DFT results

r2SCAN on HSE06 geometries predicts that a $\mathrm{W_{Hf}}$-$\mathrm{Y_{Hf}}$ pair in ordered Hf$_{0.5}$Zr$_{0.5}$O$_2$ (#7) (polar orthorhombic phase, Hf and Zr in alternate (001) planes, charge -1, spin 1, about C1 symmetry, nucleus: Zr with 7 O at 2.05 to 2.24 Å, 3.43 Å from the atom with the most spin) (remark: hardly checked against measurements for such a metal; the isotropic part lacks core polarization; in a test radical the isotropic part was over 25% off the all-electron value) has an anisotropic component (A∥ − A$_{iso}$)/2 of the ⁹¹Zr hyperfine tensor of -0.35 MHz.

PBEsol on HSE06 geometries gives Ta on Zr's site next to interstitial H in monoclinic ZrO2 (P21/c) (charge +1, spin 1/2, about C1 symmetry, nucleus: Zr with 7 O at 2.05 to 2.28 Å, 3.43 Å from the atom with the most spin) (remark: hardly checked against measurements for such a metal; this charge is never the stable one; the isotropic part lacks core polarization) an anisotropic component (A∥ − A$_{iso}$)/2 of the ⁹¹Zr hyperfine tensor of -0.36 MHz.